Computed values

Q: What does r²SCAN+rVV10 give for tetragonal ClGaLa2O2 [P4/nmm]?
A: The largest local moment is 0.11 μ_B, the μ_0M is 0.00 T, the magnitude of the spin polarization at the Fermi level is 0.00 % and the magnetic energy difference ΔE = E_other − E_FM (lowest-energy other order) is -14 meV per magnetic atom.

Q: What does r²SCAN give for orthorhombic ReRh [Pnma]?
A: The electrical resistivity at 300 K is 15.3 μΩ·cm.

Task: estimate the r²SCAN result for orthorhombic Ga5Os2Si [Cmm2].
Answer: shear elastic modulus 75 GPa and Young modulus 190 GPa

Q: What does r²SCAN+U give for monoclinic Ca3Mn8O16Sr [Pm]?
A: The K_0 is 135 GPa.